Q: What does r²SCAN give for hcp Ru(0001) under a thin melt-quenched SiO2 layer (layer of 38 atoms per nm², mean of 2 samples, 101 Å² surface cell) (remark: a learned potential made the layer)?
A: The mean Ru–O bond distance across the interface between added atoms and substrate is 2.23 Å and the mean Ru–Si bond distance across the interface between added atoms and substrate is 2.65 Å.